Task: estimate the BEEF-vdW result for a Ga substitutional on Sn (site 1 of 2) in monoclinic Sn<sub>4</sub>Pb<sub>2</sub>S<sub>3</sub>Se<sub>3</sub> (space group #10) (1-in-8 replacement) (remark: doubtful: it includes the strain energy of another functional's geometry).
Answer: ΔE<sub>sub</sub> 0.39 eV

Q: What does r²SCAN+SOC give for the (11-20) face of rhombohedral HfSrP<sub>2</sub> (space group #160) (film thickness 5.7 Å)?
A: The E<sub>vac</sub> − E<sub>VBM</sub> is 3.63 eV.

Q: What does HSE give for rhombohedral Al<sub>6</sub>In<sub>2</sub>As<sub>3</sub>Sb<sub>5</sub> (space group #160)?
A: The theoretical max. energy gap near E<sub>F</sub> is 0.462 eV and the theoretical energy of the lowest unoccupied state relative to the highest occupied state is 0.462 eV.

Q: What does r²SCAN give for YScAlN3 (space group Cm)?
A: The transverse wave speed c<sub>T</sub> in a polycrystalline solid is 4.770 km s⁻¹ and the elastic-constant Debye temperature T<sub>D</sub> is 691.3 K.

Task: estimate the GGA-PBEsol result for Sn substituting for In in SrPtIn (space group P31m) (1 in 9).
Answer: near-Fermi-level density of states (DOS, window half-width ≈ 0.4 eV) 0.497 states/eV per atom

Task: estimate the r²SCAN result for orthorhombic In<sub>2</sub>Sc<sub>2</sub>LuYO (space group #63).
Answer: formation energy from the elements -1.35 eV atom⁻¹

Q: What does r²SCAN give for a K substitutional on Ba in tetragonal Al<sub>4</sub>Ba (space group #139) (11.1% K-doped)?
A: The near-Fermi-level density of states (DOS, window half-width ≈ 0.4 eV) is 0.241 states/eV per atom.

Task: estimate the HSE result for the (010) surface of Ca3Pd4Sn2 (space group C2/m) (9.0 Å film) (remark: doubtful: it includes the strain energy of another functional's geometry).
Answer: γ<sub>surf</sub> 1.01 J/m2

Task: estimate the rev-vdW-DF2 result for a neutral vacancy on the Ba sublattice (14-fold site) in orthorhombic InPt<sub>2</sub>Ba<sub>5</sub> (space group #69) (32-atom supercell, referenced to the pure elements) (remark: doubtful: it includes the strain energy of another functional's geometry).
Answer: energy of formation 0.70 eV

Q: What does HSE give for the (010) face of monoclinic Cu<sub>2</sub>LaF<sub>6</sub> (space group #12) (film thickness 6.1 Å)?
A: The net magnetic moment μ is 0.11 Bohr magnetons per atom.

Task: estimate the r²SCAN result for the (101) face of tetragonal PdCo<sub>2</sub>Fe<sub>3</sub> (space group #123) (film thickness 10.4 Å).
Answer: vacuum work function 4.29 eV

Q: What does HSE give for the (11-20) face of trigonal MgCa<sub>2</sub>O<sub>3</sub> (space group #164) (film thickness 8.1 Å)?
A: The theoretical lowest direct bandgap is 3.371 eV.

Q: What does PET-OMat-S (machine-learned potential) give for La5Zn4Al (space group P4/mmm)?
A: The atomic volume is 26.8 Å3/atom.

Q: What does r²SCAN give for a Bi substitutional on Te (site 1 of 6) in monoclinic Zn<sub>2</sub>HgTe<sub>3</sub> (space group #8) (1-in-18 replacement)?
A: The ΔE<sub>sub</sub> is 1.59 eV.

Task: estimate the r²SCAN result for a Ni substitutional on Pt in rhombohedral ZnAu<sub>2</sub>PtSc<sub>4</sub> (space group #166) (1-in-4 replacement).
Answer: near-Fermi-level density of states (DOS, window half-width ≈ 0.4 eV) 0.650 states/eV per atom

Task: estimate the MS1 result for a neutral Ba interstitial in Ba2Pt6GaAs (space group R-3m) (30-atom cell).
Answer: near-Fermi-level density of states (DOS, window half-width ≈ 0.4 eV) 0.339 states/eV per atom

Q: What does r²SCAN+rVV10 give for the (10-10) face of hexagonal InNiY (space group #189) (film thickness 19.1 Å)?
A: The γ<sub>surf</sub> is 1.71 J/m2.

Q: What does r²SCAN+D3(BJ) give for substitutional Se on the Cl site (Se_Cl) (site 1 of 3) in Ru2Cl5Br (space group Amm2) (on 1 of 20 sublattice sites)?
A: The a is 5.661 Å, the cell length b is 10.55 Å, the unit cell dimension c is 6.211 Å, the average distance from the dopant site to its 2 nearest neighbors is 2.333 Å and the atomic volume change ΔΩ/Ω<sub>0</sub> is -0.051 %.

Q: What does r²SCAN+rVV10 give for MgNiO3 (space group R-3)?
A: The atomic volume is 9.2 Å3/atom.

Q: What does BEEF-vdW give for a neutral vacancy on the I sublattice (next to 1 Mn and 2 Pb) in monoclinic Mn<sub>2</sub>PbI<sub>6</sub> (space group #12) (36-atom supercell, referenced to the pure elements) (remark: doubtful: it includes the strain energy of another functional's geometry)?
A: The energy of formation is 2.07 eV.

Q: What does r²SCAN give for a neutral Au antisite on the Zn site (site 1 of 3) in tetragonal Al<sub>3</sub>Zn<sub>4</sub>AuLa<sub>2</sub> (space group #115) (simulation box of 30 atoms)?
A: The mean outward displacement of first-shell atoms from the defect site is -0.004 Å and the largest displacement of a host atom is 0.073 Å.

Task: estimate the PET-OMat-S (machine-learned potential) result for orthorhombic BaSrCdPBi (space group #36).
Answer: formation energy from the elements -0.82 eV atom⁻¹

Task: estimate the rSCAN result for hexagonal W<sub>6</sub>P<sub>5</sub>N (space group #189) (remark: doubtful: it includes the strain energy of another functional's geometry).
Answer: formation energy from the elements -0.28 eV atom⁻¹

Q: What does GGA-PBEsol give for the (10-10) face of hexagonal GaIrSc (space group #189) (film thickness 12.1 Å)?
A: The vacuum work function is 3.65 eV.